First-principles data

We ran r²SCAN on rhombohedral Sr6CaSn(BO3)6 (R-3, No. 148) and found that its quadrupole coupling size (Ca) is 1.66 MHz, its highest NQR line (Ca) is 0.356 MHz, its field gradient Vzz (Sn) is 2.62 ×10²¹ V/m², its field gradient's asymmetry (Sn) is 0.00, its field gradient Vzz (B) is 2.65 ×10²¹ V/m² and its field gradient's asymmetry (B) is 0.36.
We ran r²SCAN on orthorhombic cobalt sulfide CoS2 (Pnnm, No. 58) and found that its quadrupole coupling size (S) is 29.2 MHz and its highest NQR line (S) is 14.7 MHz.
When orthorhombic BaH2Cl4 (Fddd, No. 70) is calculated with r2SCAN+rVV10, the quadrupole coupling size (H) is 0.043 MHz, the highest NQR line (H) is 0.033 MHz, the field gradient Vzz (Cl) is 13.6 ×10²¹ V/m², the field gradient's asymmetry (Cl) is 0.33, the quadrupole coupling size (Cl) is 26.8 MHz and the highest NQR line (Cl) is 13.7 MHz.
When orthorhombic cesium potassium uranium selenide CsKUSe4 (Cmcm, No. 63) is calculated with r2SCAN+rVV10, the quadrupole coupling size (K) is 0.225 MHz and the highest NQR line (K) is 0.121 MHz.
When rhombohedral sodium scandium zirconium selenide Na3Sc3ZrSe8 (R-3m, No. 166) is calculated with r²SCAN, the quadrupole coupling size (Sc) is 1.11 MHz, the highest NQR line (Sc) is 0.218 MHz, the field gradient Vzz (Zr) is -0.057 ×10²¹ V/m², the field gradient's asymmetry (Zr) is 0.00, the quadrupole coupling size (Zr) is 0.243 MHz and the highest NQR line (Zr) is 0.073 MHz.
When monoclinic barium chromium uranium sulfide Ba2CrUS6 (C2/m, No. 12) is calculated with r²SCAN, the quadrupole coupling size (Cr) is 0.606 MHz and the highest NQR line (Cr) is 0.305 MHz.
We ran r2SCAN+U on rhombohedral indium chromium vanadium oxide In2CrVO6 (R3, No. 146) and found that its quadrupole coupling size (V) is 10.5 MHz and its highest NQR line (V) is 2.24 MHz.
When orthorhombic MoNiGa intermetallic (Imma, No. 74) is calculated with r²SCAN, the quadrupole coupling size (Ni) is 10.1 MHz, the highest NQR line (Ni) is 5.10 MHz, the field gradient Vzz (Ga) is 3.90 ×10²¹ V/m², the field gradient's asymmetry (Ga) is 0.68, the quadrupole coupling size (Ga) is 16.1 MHz and the highest NQR line (Ga) is 8.66 MHz.
When orthorhombic ZnGa2Sn intermetallic (Cmcm, No. 63) is calculated with r²SCAN, the quadrupole coupling size (Ga) is 12.4 MHz, the highest NQR line (Ga) is 6.35 MHz, the field gradient Vzz (Sn) is 1.00 ×10²¹ V/m² and the field gradient's asymmetry (Sn) is 0.08.
We ran r2SCAN+U+rVV10 on monoclinic potassium titanium tin chloride KTiSn2Cl8 (P2/m, No. 10) and found that its quadrupole coupling size (Ti) is 41.4 MHz, its highest NQR line (Ti) is 8.88 MHz, its field gradient Vzz (Sn) is 4.68 ×10²¹ V/m² and its field gradient's asymmetry (Sn) is 0.83.
When tetragonal lanthanum cobalt zinc antimonide La2CoZnSb (P4/mmm, No. 123) is calculated with r2SCAN+rVV10, the quadrupole coupling size (Co) is 183 MHz, the highest NQR line (Co) is 39.3 MHz, the field gradient Vzz (Zn) is -16.7 ×10²¹ V/m², the field gradient's asymmetry (Zn) is 0.00, the quadrupole coupling size (Zn) is 49.4 MHz and the highest NQR line (Zn) is 14.8 MHz.
When hexagonal strontium aluminum germanide SrAlGe (P6_3/mmc, No. 194) is calculated with r²SCAN, the quadrupole coupling size (Ge) is 0.235 MHz and the highest NQR line (Ge) is 0.039 MHz.
We ran r²SCAN on monoclinic Au5ZnAl2 intermetallic (C2/c, No. 15) and found that its quadrupole coupling size (Al) is 4.33 MHz and its highest NQR line (Al) is 1.15 MHz.
We ran r2SCAN+rVV10 on MgIn6Cl8 (R-3) and found that its quadrupole coupling size (In) is 123 MHz and its highest NQR line (In) is 20.3 MHz.
We ran r²SCAN on tetragonal SrCuZnGa2 intermetallic (I-4m2, No. 119) and found that its quadrupole coupling size (Cu) is 1.01 MHz, its highest NQR line (Cu) is 0.505 MHz, its field gradient Vzz (Ga) is 2.96 ×10²¹ V/m², its field gradient's asymmetry (Ga) is 0.25, its quadrupole coupling size (Ga) is 12.3 MHz and its highest NQR line (Ga) is 6.19 MHz.
We ran r²SCAN on tetragonal Hf2ZrAg intermetallic (P4/mmm, No. 123) and found that its quadrupole coupling size (Zr) is 7.43 MHz, its highest NQR line (Zr) is 2.23 MHz, its field gradient Vzz (Ag) is -5.78 ×10²¹ V/m² and its field gradient's asymmetry (Ag) is 0.00.
When monoclinic SrGeSe3 (C2/m, No. 12) is calculated with r2SCAN+rVV10, the quadrupole coupling size (Ge) is 29.9 MHz and the highest NQR line (Ge) is 4.62 MHz.
When hexagonal SrNi2Al9 intermetallic (P6/mmm, No. 191) is calculated with r²SCAN, the quadrupole coupling size (Ni) is 7.68 MHz and the highest NQR line (Ni) is 3.84 MHz.
When triclinic C6H16N6NiS2 (P-1, No. 2) is calculated with r2SCAN+rVV10, the quadrupole coupling size (S) is 31.4 MHz and the highest NQR line (S) is 16.1 MHz.
When orthorhombic LiSbO3 (Pnna, No. 52) is calculated with r²SCAN, the quadrupole coupling size (Sb) is 73.0 MHz and the highest NQR line (Sb) is 21.5 MHz.
We ran r²SCAN on hexagonal Zr3Ni2RhAl3 intermetallic (P-62m, No. 189) and found that its quadrupole coupling size (Al) is 0.621 MHz and its highest NQR line (Al) is 0.165 MHz.
When CuMgF6 (P312) is calculated with r²SCAN, the quadrupole coupling size (Mg) is 4.16 MHz, the highest NQR line (Mg) is 1.25 MHz, the field gradient Vzz (F) is 27.4 ×10²¹ V/m² and the field gradient's asymmetry (F) is 0.13.
We ran r²SCAN on Ca2BiInO6 (R-3) and found that its quadrupole coupling size (Bi) is 52.8 MHz, its highest NQR line (Bi) is 8.80 MHz, its field gradient Vzz (In) is 4.64 ×10²¹ V/m², its field gradient's asymmetry (In) is 0.00, its quadrupole coupling size (In) is 86.6 MHz and its highest NQR line (In) is 14.4 MHz.
When hexagonal magnesium hafnium indium carbide MgHf4InC2 (P-6m2, No. 187) is calculated with r²SCAN, the quadrupole coupling size (In) is 489 MHz, the highest NQR line (In) is 81.5 MHz, the field gradient Vzz (C) is 0.24 ×10²¹ V/m² and the field gradient's asymmetry (C) is 0.00.
When trigonal cesium barium calcium iodide Cs3BaCa2I9 (P-3m1, No. 164) is calculated with r2SCAN+rVV10, the quadrupole coupling size (Ca) is 0.052 MHz and the highest NQR line (Ca) is 0.011 MHz.
When tetragonal HfZrPt4Zn2 intermetallic (P4/mmm, No. 123) is calculated with r²SCAN, the quadrupole coupling size (Zr) is 8.00 MHz and the highest NQR line (Zr) is 2.40 MHz.
When tetragonal ordered Sr0.5Ca0.5O (I4_1/amd, No. 141) is calculated with r²SCAN, the quadrupole coupling size (Ca) is 2.53 MHz, the highest NQR line (Ca) is 0.542 MHz, the field gradient Vzz (O) is 1.72 ×10²¹ V/m², the field gradient's asymmetry (O) is 0.76, the quadrupole coupling size (O) is 1.06 MHz and the highest NQR line (O) is 0.292 MHz.
When BaEuMgAs2 (Cmc21) is calculated with r2SCAN+rVV10, the quadrupole coupling size (Eu) is 202 MHz, the highest NQR line (Eu) is 60.2 MHz, the field gradient Vzz (Mg) is -0.88 ×10²¹ V/m², the field gradient's asymmetry (Mg) is 0.93, the quadrupole coupling size (Mg) is 4.22 MHz and the highest NQR line (Mg) is 1.13 MHz.
We ran r²SCAN on hexagonal manganese cobalt germanide MnCoGe (P-62m, No. 189) and found that its quadrupole coupling size (Ge) is 49.2 MHz and its highest NQR line (Ge) is 8.19 MHz.
We ran r²SCAN on orthorhombic gadolinium rhodium boride Gd2Rh5B4 (Fmmm, No. 69) and found that its quadrupole coupling size (B) is 0.687 MHz and its highest NQR line (B) is 0.374 MHz.
We ran r²SCAN on tetragonal Pt9Cu2In intermetallic (P4/mmm, No. 123) and found that its quadrupole coupling size (In) is 10.8 MHz and its highest NQR line (In) is 1.81 MHz.
We ran r²SCAN on Sm2O2S (P-3m1) and found that its quadrupole coupling size (S) is 2.15 MHz and its highest NQR line (S) is 1.08 MHz.